DFT results

Formula; System; Theory; Remark; Result
P21/c ZrO₂; pinned to the (011) surface mesh of the polar phase at +3% biaxial strain, own lowest-energy film orientation; r²SCAN+rVV10; not checked against measurements; calculated Eg 4.33 eV
the reaction Mo(CH2CHCH2)Cp(CO)2* → MoCp(CO)2* + CH2CHCH2* on Mo(110) precovered with 1.7 (Cp) per nm²; 1.75 nm² cell; harmonic transition-state theory on RPBE//rev-vdW-DF2; "an adsorbed state may be short-lived; no saddle, as the path falls straight to the products; may be too fast, as any rise to the separated fragments isn't counted"; "log10 of the rate constant of the forward reaction in s⁻¹ at 200 °C 12.1; log10 of the rate constant of the forward reaction in s⁻¹ at 300 °C 12.3; log10 of the rate constant of the forward reaction in s⁻¹ at 400 °C 12.4"
the gas-phase dissociative electron attachment e⁻ + Ga(OSiH3) → Ga⁻ + SiH3O; -; CCSD(T)//ωB97X-D3(BJ); "not checked against measurements; an atom's spin-orbit lowering may be too small"; 0 K thermochemical threshold energy 4.86 eV
gaseous SiHCl(OSiH3)2; -; ωB97X-D3(BJ); -; electric dipole magnitude 0.75 D